Within r²SCAN, Mn2Ir (space group Cmmm) is found to have a net magnetization μ₀M with unconstrained spin directions of 0.07 T and a stabilization energy of the lowest collinear or noncollinear state relative to the ferromagnet of 330 meV per magnetic atom.
Mn3GaN (space group Pm-3m) was studied in r²SCAN, where its net magnetization μ₀M with unconstrained spin directions equals 0.00 T and its stabilization energy of the lowest collinear or noncollinear state relative to the ferromagnet equals 181 meV per magnetic atom.